Computed values

At the LDA level, InAl₅As₆ (P31m, trigonal) (remark: doubtful: it includes the strain energy of another functional's geometry) shows an energy relative to the composition-weighted average of InAs and AlAs in their P3m1 forms of 1.209 meV per atom. According to PBEsol, In₂AlAs₃ (Cmc2₁, orthorhombic) has an energy relative to the composition-weighted average of InAs and AlAs in their P3m1 forms of -0.072 meV per atom.